First-principles data

Q: What does r²SCAN+rVV10 give for rhombohedral C8H2Cu2O6 in R-3, No. 148?
A: The Cu 3d orbital occupancy per atom is 9.3, the centre of gravity of the occupied Cu 3d states with respect to the top of the valence band is -2.45 eV, the H 1s orbital occupancy per atom is 0.7, the centre of gravity of the occupied H 1s states with respect to the top of the valence band is -6.32 eV, the C 2p orbital occupancy per atom is 2.3 and the centre of gravity of the occupied C 2p states with respect to the top of the valence band is -5.67 eV.

Q: What does r²SCAN+rVV10 give for SbS2 in C2/m?
A: The Sb 5s orbital occupancy per atom is 1.9, the centre of gravity of the occupied Sb 5s states with respect to the top of the valence band is -8.35 eV, the Sb 5p orbital occupancy per atom is 2.4, the S 3p orbital occupancy per atom is 4.4 and the centre of gravity of the occupied S 3p states with respect to the top of the valence band is -3.26 eV.

Task: estimate the r2SCAN result for hexagonal Mg6CuIn2 in P-62m, No. 189.
Answer: Cu 3d orbital occupancy per atom 9.9, Cu 3d-band center vs. EF (occupied states) -3.37 eV, In 5s orbital occupancy per atom 1.6, In 5s-band center vs. EF (occupied states) -5.63 eV, In 5p orbital occupancy per atom 3.4 and In 5p-band center vs. EF (occupied states) -2.56 eV

Task: estimate the r2SCAN result for monoclinic Sr2GaGe3 in Cm, No. 8.
Answer: Ga 4s orbital occupancy per atom 1.2, Ga 4s-band center vs. EF (occupied states) -6.54 eV, Ga 4p orbital occupancy per atom 2.5, Ga 4p-band center vs. EF (occupied states) -2.81 eV, Ge 4s orbital occupancy per atom 1.4 and Ge 4s-band center vs. EF (occupied states) -8.68 eV

Q: What does r2SCAN give for orthorhombic Ti4NiSi4 in Pnma, No. 62?
A: The Ti 3d orbital occupancy per atom is 3.0, the Ti 3d-band center vs. EF (occupied states) is -1.95 eV, the Ni 3d orbital occupancy per atom is 8.9, the Ni 3d-band center vs. EF (occupied states) is -2.84 eV, the Si 3p orbital occupancy per atom is 3.1 and the Si 3p-band center vs. EF (occupied states) is -3.80 eV.

Q: What does r²SCAN+rVV10 give for CeCmBr6 in Amm2?
A: The Br 4p orbital occupancy per atom is 5.3 and the centre of gravity of the occupied Br 4p states with respect to the top of the valence band is -3.08 eV.

Task: estimate the r2SCAN result for monoclinic Fe2Pd8Te in C2/m, No. 12.
Answer: Te 5p orbital occupancy per atom 3.9 and Te 5p-band center vs. EF (occupied states) -5.16 eV

Task: estimate the r²SCAN+rVV10 result for monoclinic BaSb2As in C2/m, No. 12.
Answer: Ba 5p orbital occupancy per atom 6.0, Ba 5p-band center vs. EF (occupied states) -13.99 eV, Sb 5s orbital occupancy per atom 1.8, Sb 5s-band center vs. EF (occupied states) -9.32 eV, Sb 5p orbital occupancy per atom 3.7 and Sb 5p-band center vs. EF (occupied states) -2.70 eV

Task: estimate the r²SCAN+rVV10 result for monoclinic Ba4Ge2Bi5 in P2/m, No. 10.
Answer: Ba 5p orbital occupancy per atom 6.0, Ba 5p-band center vs. EF (occupied states) -13.87 eV, Ge 4s orbital occupancy per atom 1.6, Ge 4s-band center vs. EF (occupied states) -8.14 eV, Ge 4p orbital occupancy per atom 3.2 and Ge 4p-band center vs. EF (occupied states) -2.37 eV

Task: estimate the r2SCAN result for monoclinic CaAl3AmO7 in P21, No. 4.
Answer: O 2p orbital occupancy per atom 5.2 and centre of gravity of the occupied O 2p states with respect to the top of the valence band -3.79 eV

Q: What does r2SCAN give for Mg4Ag2In5 in P2/m?
A: The Ag 4d orbital occupancy per atom is 9.8, the Ag 4d-band center vs. EF (occupied states) is -5.59 eV, the In 5s orbital occupancy per atom is 1.4, the In 5s-band center vs. EF (occupied states) is -5.35 eV, the In 5p orbital occupancy per atom is 2.5 and the In 5p-band center vs. EF (occupied states) is -3.07 eV.

Task: estimate the r2SCAN result for tetragonal ZrNiGa5 in P4/mmm, No. 123.
Answer: Ga 4p orbital occupancy per atom 2.1 and Ga 4p-band center vs. EF (occupied states) -4.35 eV

Task: estimate the r²SCAN+rVV10 result for K2MnGeSe4 in I-42m.
Answer: K 3p orbital occupancy per atom 6.0, centre of gravity of the occupied K 3p states with respect to the top of the valence band -13.58 eV, Mn 3d orbital occupancy per atom 5.3, centre of gravity of the occupied Mn 3d states with respect to the top of the valence band -2.48 eV, Ge 4s orbital occupancy per atom 1.3 and centre of gravity of the occupied Ge 4s states with respect to the top of the valence band -9.21 eV

Q: What does r²SCAN+U give for monoclinic NiCo(PO4)2 in P21/m, No. 11?
A: The O 2p orbital occupancy per atom is 5.0 and the centre of gravity of the occupied O 2p states with respect to the top of the valence band is -3.06 eV.

Task: estimate the r2SCAN result for orthorhombic La5YAu6 in Immm, No. 71.
Answer: La 5d orbital occupancy per atom 2.2, La 5d-band center vs. EF (occupied states) -2.37 eV, La 4f orbital occupancy per atom 0.2, La 4f-band center vs. EF (occupied states) -2.04 eV, Y 4d orbital occupancy per atom 2.0 and Y 4d-band center vs. EF (occupied states) -2.62 eV

Q: What does r²SCAN+U give for monoclinic NaPb2NpBr8 in P2/m, No. 10?
A: The Pb 6s orbital occupancy per atom is 2.0, the centre of gravity of the occupied Pb 6s states with respect to the top of the valence band is -7.17 eV, the Pb 6p orbital occupancy per atom is 1.3, the Np 6d orbital occupancy per atom is 1.7, the Np 5f orbital occupancy per atom is 4.2 and the centre of gravity of the occupied Np 5f states with respect to the top of the valence band is -0.42 eV.